Simulation summary

Formula & System & Theory & Remark & Result \\
\hline
2D SnS (monolayer, SnS prototype) & at +2% biaxial strain, uniform polarization reversal at fixed lattice, at the transition state & r²SCAN+rVV10 & not checked against measurements & shortest Sn–S bond length for 5-coordinate Sn 2.54 angstrom; longest Sn-S distance for 5-coordinate Sn 3.34 angstrom \\
gaseous Sn(SH)4⁺ & doublet, cation of: tetrakis(sulfanyl)tin & ωB97X-D3(BJ) & - & minimum Sn–S distance between central atom and ligand 2.325 angstrom; longest Sn–S distance from the central atom to a ligand 2.436 angstrom; smallest angle subtended at tin by two bonded sulfur atoms 72 °; maximum bond angle θ(S-Sn-S) 124 ° \\